Simulation summary

crystal  symmetry  system  functional  remark  result
intermetallic RbSrBi  P4/nmm, no. 129  -  HSE06  -  calculated energy gap 1.26 eV
SnGeS2  Pmc21  -  HSE06  -  calculated smallest direct gap 0.92 eV
Sm3BO3S3  P-1, no. 2  -  r²SCAN  -  E_form -2.87 eV per atom
manganese tin oxide (MnSnO4)  P21/c, no. 14  -  r²SCAN+rVV10  -  maximum local magnetic moment 2.47 μB; μ_0M_s 0.00 T; min(E_non-FM) − EFM -21.9 meV per magnetic atom
intermetallic Ti3ZnAl6  Cmmm, no. 65  NSP calculation  r²SCAN  -  G 86 GPa; elastic modulus 208 GPa
PBr3Cl14  R3, no. 146  -  r²SCAN+D3  -  E_form -0.37 eV per atom
rubidium lithium vanadium fluoride (Rb2LiVF6)  Fm-3m, no. 225  -  r²SCAN+U  the magnetic order is undecided  maximum local magnetic moment 1.55 μB; μ_0M_s 0.17 T; min(E_non-FM) − EFM 0.0 meV per magnetic atom
LiTiPdGa  F-43m  -  r²SCAN+rVV10  -  mean atomic volume 14.1 Å3/atom